Sc6ZnHg2Al3 in Cmmm by r²SCAN -> average distance between Hg and its 8 nearest neighbours 2.979 Å